DFT results

| Compound | Space group | Case | Functional | Remark | Result |
|---|---|---|---|---|---|
| NbTi<sub>5</sub>Mg<sub>4</sub>O<sub>16</sub> | P1 | - | DFT-r2SCAN | the magnetic order is undecided | net spin moment 0.0 μ_B/atom |
| NiVTa | Amm2 | (010) surface, NM calculation | DFT-r2SCAN | - | work function 4.2 eV |